Computed values

Crystal  Symmetry  Method  Energy per atom referenced to the Fd-3m atomic arrangement [meV/atom]
ScGaN2  Imma  MACE-MPA-0 (machine-learned potential)  19.56